formula & symmetry & functional & result \\
\hline
TmNa2SbTe4 & P2/m & r2SCAN+rVV10 shifted to the HSE06 gap & n(589 nm) nearly ⊥ ab 3.61; 589 nm refractive index along an indicatrix axis inclined at 4° to a 4.88; refractive index along the b axis at 589 nm 5.07 \\
GaNi4Mg3 & I4/mmm & r2SCAN meta-GGA & nearest-neighbour Mg–Ni distance 2.52 Å; nearest-neighbour Ni–Ga distance 2.52 Å \\
GaIn2RbI8 & P-3 & r2SCAN+rVV10 & In NQCC (absolute value) 11.5 MHz; highest In NQR frequency 1.92 MHz; Vzz at the Ga nucleus -0.49 ×10²¹ V/m²; ηQ(Ga) 0.00; Ga NQCC (absolute value) 2.01 MHz; highest Ga NQR frequency 1.01 MHz \\
Tl18MgNa14K6 & Pm-3 & HSE06 hybrid DFT & calculated minimum direct energy gap 0.39 eV; calculated band gap including spin-orbit coupling 0.00 eV \\